First-principles data

reaction HCl* → Cl* + H* on Si-terminated tetragonal MoSi2(112) precovered with 3.2 CH per nm², A = 1.24 nm² by harmonic transition-state theory on optB88-vdW//rev-vdW-DF2 (remark: the same calculation in rev-vdW-DF2 missed its lab check on clean surfaces' barriers; any barrier to entering the layer is left out) => log10 of the reactive sticking coefficient at 300 °C, neglecting site blocking by the layer -0.1
gaseous Ru(PhEt)⁺, doublet, cation of: (ethylbenzene)ruthenium by ωB97X-D3(BJ) => shortest center-to-ligand Ru-C distance 2.152 angstrom, center-to-ligand d_max(Ru–C) 2.262 angstrom
gas-phase reaction BCl3 + NH3 → BCl2(NH2) + HCl by ωB97M-V//PBE0-D3(BJ) (remark: not checked against measurements; the barrier from the reactants' complex may be much higher) => Δ‡H (one step, 298 K, from separated reactants) 17.9 kJ mol⁻¹, activation Gibbs energy ΔG‡ at 298 K and 1 bar for a single step, with separated reactants as the zero of energy 60 kJ mol⁻¹, activation Gibbs energy ΔG‡ at 500 K and 1 bar for a single step, with separated reactants as the zero of energy 89 kJ mol⁻¹, activation Gibbs energy ΔG‡ at 700 K and 1 bar for a single step, with separated reactants as the zero of energy 117 kJ mol⁻¹
Si(111), with one H on each top Si atom, etch step (*Si)GeH2F + HF(g) + H2O(g) → *SiH + GeH2F2(g) + H2O(g) (HF breaking the last Ge-Si back bond, with H2O as the proton's relay), 1.15 nm² cell by r2SCAN+rVV10 => ZPE correction to E_a (adsorbed state → TS) -0.10 eV, change in zero-point energy from the separated reactants to the transition state 0.07 eV, ZPE correction to the coadsorption energy of both molecules before reaction 0.17 eV, ZPE contribution to the overall reaction energy (reactants and products both separated) 0.01 eV